Computed values

rocksalt MgO with 3 Mg replaced by Be in a supercell of 16 formula units (one quasi-random cell, stress-free, space group P1, pseudocubic axes a ≤ b ≤ c) was studied in PBEsol on r2SCAN+rVV10 geometries (remark: not checked against measurements), where its average Born effective charge of Mg along the a axis equals 1.97 e, its average Born dynamical charge of Mg along b equals 1.97 e, its Born effective charge along c averaged over all Mg ions equals 1.97 e, its average Born effective charge of Be along the a axis equals 1.90 e, its average Born dynamical charge of Be along b equals 1.98 e and its Born effective charge along c averaged over all Be ions equals 1.85 e.
rutile TiO2 with 1 Mg for Ti and 1 O vacancy in 8 formula units (lowest arrangement found, (001) film at -2% biaxial strain, space group Cm, the ideal rutile cell's axes a ≤ b) was studied in PBEsol on r2SCAN+rVV10 geometries (remark: not checked against measurements), where its average Born effective charge of Mg along the a axis equals 2.38 e, its average Born dynamical charge of Mg along b equals 2.38 e, its Born effective charge along c averaged over all Mg ions equals 2.36 e, its average Born effective charge of Ti along the a axis equals 5.67 e, its average Born dynamical charge of Ti along b equals 5.67 e and its Born effective charge along c averaged over all Ti ions equals 6.41 e.
a NaCl-type MgO–BeO superlattice with (110) orientation (7 and 1 cation planes in turn, stress-free, space group Pm, pseudocubic axes a ≤ b) was studied in PBEsol on r2SCAN+rVV10 geometries (remark: not checked against measurements), where its average Born effective charge of Mg along the a axis equals 1.97 e, its average Born dynamical charge of Mg along b equals 1.97 e, its Born effective charge along c averaged over all Mg ions equals 1.98 e, its average Born effective charge of Be along the a axis equals 1.85 e, its average Born dynamical charge of Be along b equals 1.85 e and its Born effective charge along c averaged over all Be ions equals 1.73 e.
rutile TiO2 with 1 Ti replaced by Mg and 2 by Sb in a supercell of 8 formula units (lowest arrangement found, stress-free, space group Imm2, the ideal rutile cell's axes a ≤ b) was studied in PBEsol on r2SCAN+rVV10 geometries (remark: not checked against measurements), where its average Born effective charge of Mg along the a axis equals 2.35 e, its average Born dynamical charge of Mg along b equals 2.35 e, its Born effective charge along c averaged over all Mg ions equals 2.67 e, its average Born effective charge of O along the a axis equals -2.57 e, its average Born dynamical charge of O along b equals -2.57 e and its Born effective charge along c averaged over all O ions equals -2.85 e.